Simulation summary

crystal  symmetry  case  theory  remark  ΔE_sub [eV]
Cu3Ag3Au2  P4mm  Cd at the Au position (Cd_Au) (next to 4 Ag and 8 Cu), 1 out of 8  DFT-PBEsol  -  0.2
MgSr2B2S6  C2/m  P at the S position (P_S) (3-fold site), 1 out of 18  DFT-PBEsol  -  2.3
Ga4TeSe2S  P3m1  P substituting for Te, 1 in 4  MACE-MPA-0+D3(BJ) (machine-learned potential)  -  0.4
edgarbaileyite (Hg6Si2O7)  -  Ga at the Si position (Ga_Si), 1 out of 4  DFT (LDA)  doubtful: it includes the strain energy of another functional's geometry  4.3